DFT results

An In atom (bonded to 5 O and 1 H; to 5 O without the defect; 1.93 Å from the defect) at an O vacancy holding two H (charge 0; as one H on metal and a hydroxyl; the missing O was bonded to 3 In; nearest metals In at 2.0 Å, In at 2.1 Å, In at 2.3 Å, Zn at 3.0 Å and Zn at 3.2 Å) in amorphous form of InGaZnO4 was studied in LAK on r2SCAN geometries (remark: such values missed their lab check, which had only other elements; a learned potential made the glass; it may ionize in a larger cell; includes a lasting rearrangement of the glass), where its quadrupole coupling constant C_Q of ¹¹⁵In equals 170 MHz.